Simulation summary

crystal & space group & system & method & remark & surface energy [J m-2] \\
\hline
CoCuSn$_{4}$ (101) surface & P4/mmm & film thickness 14.4 Å & HSE12s & doubtful: it includes the strain energy of another functional's geometry & 0.58 \\
TiPdSi (10$\bar{1}$0) surface & P$\bar{6}$2m & film thickness 3.7 Å & r2SCAN+SOC & - & 2.14 \\
Ba$_{5}$P$_{4}$ (001) surface & Cmce & film thickness 8.3 Å & HSE06 & - & 0.39 \\
TaNiB & Cmcm & (001) surface, 7.6 Å film & CHGNet 0.3.0 (machine-learned potential) & - & 2.13 \\
PtSeTe (010) surface & P2$_{1}$/m & film thickness 3.9 Å & PET-OMAD-S (machine-learned potential) & - & 0.65 \\
Mg2NiO3 & P-3m1 & (11-20) surface, 4.5 Å film & r²SCAN & - & 2.47 \\
In$_{2}$SnTeO$_{8}$ (010) surface & Cmmm & film thickness 10.5 Å & LDA & doubtful: it includes the strain energy of another functional's geometry & 0.72 \\
In$_{4}$GaNAs$_{4}$ (100) surface & I$\bar{4}$ & film thickness 18.2 Å & r²SCAN & - & 0.96 \\
Y$_{2}$ZnAl (110) surface & Fm$\bar{3}$m & film thickness 5.0 Å & PBEsol & - & 1.24 \\
La$_{4}$YGa$_{5}$ (110) surface & P4/mmm & film thickness 10.3 Å & r²SCAN & - & 0.92 \\
CsAuF$_{6}$ (cesium hexafluoroaurate) & R$\bar{3}$m & (11$\bar{2}$0) face, film thickness 8.1 Å & PET-MAD-S 1.6 (machine-learned potential) & - & 0.09 \\
FeSeS & P21/c & (010) surface, 13.8 Å film & r²SCAN & - & 1.22 \\
Ge$_{4}$S$_{2}$SeTe (11$\bar{2}$0) surface & R3m & film thickness 5.9 Å & PET-OMat-S (machine-learned potential) & - & 0.31 \\
FePd$_{5}$Cu$_{6}$ (001) surface & Immm & film thickness 11.5 Å & GAM & doubtful: it includes the strain energy of another functional's geometry & 1.19 \\
K$_{2}$AgVS$_{4}$ (010) surface & Fddd & film thickness 16.1 Å & r2SCAN+SOC & doubtful: it includes the strain energy of another functional's geometry & 0.26 \\
Ag4Al3 & Immm & (100) surface, 4.6 Å film & HSE03 & doubtful: it includes the strain energy of another functional's geometry & 1.02 \\
ZrAl$_{2}$Si (100) surface & I4/mmm & film thickness 7.7 Å & PET-OMat-S (machine-learned potential) & - & 1.51 \\
Sc$_{4}$CoPd$_{2}$Zn (10$\bar{1}$0) surface & R$\bar{3}$m & film thickness 5.3 Å & AM05 & doubtful: it includes the strain energy of another functional's geometry & 1.68 \\
PtAg (10$\bar{1}$0) surface & P$\bar{3}$m1 & film thickness 9.6 Å & N12 & doubtful: it includes the strain energy of another functional's geometry & 1.22 \\
FrRhF$_{6}$ (11$\bar{2}$0) surface & R$\bar{3}$ & film thickness 12.0 Å & HSE06 & doubtful: the cell isn't fully relaxed & 0.06 \\
Y3PtPd2Sn3 & P-62m & (10-10) surface, 12.9 Å film & PET-MAD-S 1.6 (machine-learned potential) & - & 1.32 \\
Cs$_{3}$Au$_{2}$Br (110) surface & P4/mmm & film thickness 11.9 Å & r²SCAN & - & 0.17 \\
Hf$_{4}$ZrC$_{2}$N$_{3}$ (110) surface & I4mm & film thickness 6.8 Å & HSE06 & doubtful: it includes the strain energy of another functional's geometry & 1.61 \\
TaRhAl2 & P4/mmm & (110) surface, 12.4 Å film & SOGGA & doubtful: it includes the strain energy of another functional's geometry & 2.37 \\
Fe$_{2}$CoNi (11$\bar{2}$0) surface & R3m & film thickness 6.2 Å & HSE06 & doubtful: it includes the strain energy of another functional's geometry & 1.70 \\
SnS (tin(II) sulfide) & I4/m & (110) face, film thickness 11.8 Å & MS-PBEl & doubtful: it includes the strain energy of another functional's geometry & 0.03 \\
In3AsS2 & Immm & (001) surface, 11.9 Å film & PBEsol & - & 0.56 \\
MnFe$_{5}$Ni$_{4}$ (110) surface & P4mm & film thickness 5.2 Å & SevenNet-l3i5 (machine-learned potential) & - & 1.99 \\
CsLiTeCl$_{6}$ (11$\bar{2}$0) surface & P312 & film thickness 6.6 Å & PBEsol & - & 0.21 \\
GdFe2B2 & I4/mmm & (100) surface, 7.2 Å film & PET-OMat-S (machine-learned potential) & - & 2.29 \\
Ti$_{6}$C$_{2}$N (100) surface & P4$_{2}$/mnm & film thickness 7.4 Å & LDA & doubtful: it includes the strain energy of another functional's geometry & 3.19 \\
CaLa$_{4}$Te$_{5}$ (110) surface & I4/mmm & film thickness 12.7 Å & r²SCAN & - & 0.42 \\